monoclinic hafnium dioxide, complex formed by Sn replacing Hf and C replacing O (SnHf–CO), charge -1, spin 1/2, on the O site with 4 Hf at a mean 2.20 Å, about C1 symmetry, nucleus: Hf with 6 O at 2.03 to 2.28 Å and 1 C at 2.24 Å, 2.24 Å from the atom with the most spin by r²SCAN on HSE06 geometries (remark: this charge is never the stable one; the isotropic part lacks core polarization) → isotropic component of the ¹⁷⁷Hf hyperfine tensor 60.8 MHz, ¹⁷⁷Hf anisotropic hyperfine parameter b (A∥ = a + 2b) 8.02 MHz
amorphous oxide of In and Zn in the atomic ratio 1:2, O atom (bonded to 2 In and 3 Zn at 2.07 to 2.31 Å), quenched structure 4, no defects by r²SCAN with semicore states (remark: such values missed their lab check; a learned potential made the glass) → C_Q(¹⁷O) 2.62 MHz
formation of SiH2Cl* and Cl* from SiH2Cl2* on the Ni/Si-terminated NiSi(111) slab with CH2CHCH2 preadsorbed at a surface density of 1.7 nm⁻², slab cell with a surface area of 1.16 nm² by r²SCAN+rVV10//rev-vdW-DF2 (remark: the same calculation in rev-vdW-DF2 missed its lab check on clean surfaces' barriers; any barrier to entering the layer is left out; the saddle is mainly another motion than the bond's breaking) → transition-state level on the energy profile, with the gas-phase reactant as zero -0.44 eV
amorphous oxide of In and Ga in the atomic ratio 2:1, In atom (with a share of the trapped electrons; neighbours O at 2.12, 2.25, 2.27 and 2.29 Å; nearest metal Ga at 2.75 Å; 1.97 Å from the defect) at an O vacancy holding one H (charge -1; as H on metal; the missing O was bonded to 2 In and 1 Ga; nearest metals Ga at 1.5 Å, In at 2.0 Å, In at 2.6 Å, In at 3.2 Å and Ga at 3.2 Å) by LAK on r²SCAN geometries (remark: such values missed their lab check, which had only other elements; a learned potential made the glass; it may ionize in a larger cell; metals trap two of the electrons, and in HSE06 such forms are almost never as stable as charge +1) → nuclear quadrupole interaction constant C_Q(¹¹⁵In) -139 MHz, asymmetry ηQ of the quadrupole coupling tensor 0.31
Pt(MeCp)Me3 adsorbed on fluorinated rutile SnO2(110), with 4.7 terminal F and 4.7 bridging F per nm², adsorbed as the whole molecule, 0.78 per square nanometre by r²SCAN+rVV10 (remark: not checked against measurements; the gap nearly closes, so it's sensitive to the cell and method; depends on the slab's thickness) → adsorption energy, negative when adsorption is favourable -1.23 eV
otherwise H-passivated (110) surface of Si, band of the antisymmetric C-H stretch of CH3 bonded to Si (2 modes per cell) at the reacting site after the step SiH3CH3(g) → SiH2CH3* + H* (at two bonded surface atoms (bare Si and bare Si)), 1.3 nm² per periodic cell by PBEsol (remark: not checked against measurements; the product may have lower forms) → integrated IR absorption intensity per cell, polarised along the surface normal 0.9 km/mol
tantalum diffusing through bulk iridium by PBEsol (remark: the same calculation in r2SCAN missed its lab check) → activation energy for diffusion (including any defect formation energy) 4.73 eV
F-terminated α-Al2O3(0001) (15.3 F/nm²), reaction Al* + 3 F* + 2 PEt3(g) → Al vacancy + AlF3(PEt3)2(g) at a top Al atom (originally bonded to 3 O and 3 F), 1.37 nm² slab cell by HSE06-D3(BJ)//r²SCAN+rVV10 (remark: not checked against measurements) → energy change of the overall reaction per etched atom 2.18 eV
amorphous In-Ga-Zn oxide (In:Ga:Zn = 1:2:1), Ga atom (bonded to 5 O at 1.83 to 2.08 Å), defect-free, quenched sample 6 by LAK on r²SCAN geometries (remark: such values missed their lab check; a learned potential made the glass) → ⁷¹Ga quadrupolar coupling constant C_Q -19.7 MHz
formation of [Rh(SO4)(H2O)5]⁺ and H2O from [Rh(H2O)6]³⁺ and SO4²⁻ in aqueous solution, ligand, in any protonation state: sulfate by ωB97M-V/SMD//B3LYP-D4 with 12 explicit outer waters (remark: this method missed its lab check; the method's mean absolute error on like measurements is 2.5 log units) → log K for binding at 25 °C 6.7, ΔG°_rxn(25 °C) -38.5 kJ/mol
single chromium adatom at a close-packed step of Ni(100) by transition-state theory on RPBE (remark: the same calculation in r2SCAN+rVV10 missed its lab check on barriers) → hopping rate per path for step descent at 25 °C 3.1 s⁻¹, hopping rate per path for step descent at 100 °C 840 s⁻¹, hopping rate per path for step descent at 250 °C 490000 s⁻¹, hopping rate per path for step descent at 400 °C 1.7e+07 s⁻¹
C [Fd-3m], Pd on C's site, in its lowest form at each charge by HSE06 (remark: the spin is unsure) → (0/-1) charge transition level above the VBM at -1.5% hydrostatic volume change 3.513 eV, (0/-1) charge transition level above the VBM at +1.5% hydrostatic volume change 3.451 eV, ε(0/-1) − E_VBM at -2% (001) biaxial strain, lowest-energy orientation 3.474 eV, ε(0/-1) − E_VBM at +2% (001) biaxial strain, lowest-energy orientation 3.267 eV, (0/-1) charge transition level above the VBM at -1% strain under uniaxial stress along [110], most favorable defect orientation 3.515 eV, (0/-1) charge transition level above the VBM at +1% strain under uniaxial stress along [110], most favorable defect orientation 3.451 eV
Ta2O5 (amorphous, 4.7 surface OH per nm²), O atom (in C4H14N2OZr; bonded to H and Zr; accepting an H bond from O, donating an H bond to O) of the adsorbed product of the step O-Zr(NMe2)3* + H2O → O-Zr(NMe2)2(OH)* + HNMe2 (earlier: Zr(NMe2)4 binds at O-H and loses NMe2 as HNMe2), adsorbed at an areal density of 0.79/nm² by r²SCAN ΔSCF on r²SCAN+rVV10 geometries (remark: not checked against measurements; one small patch, and a learned potential made the glass; the surface is metastable, as it has a lower form; one NMe2 had taken a further hydrogen beforehand, which the equation doesn't show; the product may have lower forms) → O 1s CLS relative to O coordinated to 2 H in an isolated H2O molecule -3.88 eV, O 1s XPS shift due to initial-state effects, relative to O with 2 bonded H neighbors in H2O vapor -0.33 eV, final-state component ΔE_final of the O 1s shift from O bonded to 2 H in H2O gas -3.55 eV
the transition state of the gas-phase oxidative addition RhH(PF3)3 + Si2H6 → RhH(SiH3)2(PF3)3, singlet path by ωB97X-D3(BJ) → breaking Si-Si bond distance 2.38 Å, Mayer bond index of the cleaving Si–Si bond 0.85, d(Rh-Si), shorter forming bond 2.92 Å, MBO of the shorter forming Rh···Si bond at the TS 0.18, longer forming Rh-Si bond length 2.97 Å, Mayer bond order for the longer incipient Rh-Si bond 0.16
substitutional Pd at the Si site 4.2 Å below the Ru/Si-terminated CsCl-type RuSi(110) surface by BEEF-vdW on rescaled rev-vdW-DF2 geometries (remark: the same calculation in rev-vdW-DF2 missed its lab check on pure metals) → substitution energy of Pd for Si relative to bulk Pd and bulk Si 2.30 eV
a free-standing (011) film of 8 cation layers cut from polar orthorhombic (Pca21) ZrO2, polar axis c, at -3% biaxial strain, with 1 × (OH⁻ added on the positive face and H⁺ added on the negative face) per 36 Å² cell by r²SCAN+rVV10 (remark: not checked against measurements; the bare film is only metastable; it may have no barrier to the lower form; only metastable) → adsorption energy ΔE_ads of H2O on the bare slab, normalized per pair of surface charges added (negative if stabilizing) -4.340 eV